Simulation summary

Task: estimate the PBE result for BaSrZrTiO6 in Pm.
Answer: ΔE_f -3.17 eV atom⁻¹

Q: What does HSE06@PBE give for the elemental silicon (110) surface in C2/m (13.9 Å film, hydrogen-capped)?
A: The ionisation energy is 5.04 eV.

Task: estimate the HSE06@PBE result for Al5GaNP2As3 in Cm.
Answer: theoretical maximum bandgap in the neighbourhood of the Fermi energy 0.686 eV and theoretical electronic gap between occupied and empty levels 0.686 eV

Task: estimate the HSE06@PBE result for the (11-20) surface of Ge3Si in R3m (4.0 Å film, hydrogen-capped).
Answer: electron affinity (EA) 2.52 eV